Calculated properties

Formula; Symmetry; System; Functional; Remark; Result
LaYSi2B2O10; Pc; -; HSE; -; calculated band gap 7.15 eV
Co2AlSi2; P-3m1; -; r²SCAN; -; "shear modulus 113 GPa; Young's modulus 285 GPa"
Lu3Bi2O5Cl5; P21/m; -; PBE0; -; volume 20.2 Å³ per atom
(12-32)-oriented Y2RuTe2 surface; P-3m1; -; r²SCAN+rVV10; perhaps lowered by a distortion; surface energy 0.46 J/m²
VO2(IO3); Cc; -; r²SCAN+D4; -; volume 13.7 Å³ per atom
LaAcO3; P3m1; -; r²SCAN+rVV10; -; "shear modulus 42 GPa; Young's modulus 112 GPa"
Ni2Mo3O12; Pbcn; -; r²SCAN+U; -; "density 3.85 g/cm³; energy above competing phases 127 meV/atom"
(0001)-oriented WNi2P4 surface; P-6m2; non-spin-polarized; r²SCAN; -; work function 5.54 eV
ScFeOs2Al2; P-3m1; (11-20) surface; r²SCAN; -; work function 4.17 eV
La3InO6; R-3; neutral O-site vacancy (V_O), oxygen-rich environment; r²SCAN; -; formation energy 5.22 eV
KWO3; P6_3/mmc; -; r²SCAN; -; bulk modulus 160 GPa
LiSr2(SO4)2(OH); P3_1; -; r²SCAN; -; "density 3.39 g/cm³; cohesive energy 4.81 eV/atom"